Calculated properties

| Compound | Space group | System | Functional | Nearest-neighbor Zn–O distance (2 O atoms) [Å] | Zn–O bond-stretching stiffness for each of the 2 O atoms closest to Zn [eV/Å²] | Zn–O distance (3rd to 6th nearest O atoms) [Å] | Zn–O stretching force constant for the 3rd to 6th nearest O atoms [eV/Å²] |
|---|---|---|---|---|---|---|---|
| rutile O₂Sn | P4₂/mnm, No. 136 | zinc at the tin position (ZnSn), defect charge of -2 | DFT-PBEsol | 2.08 | 2.2 | 2.11 | 1.7 |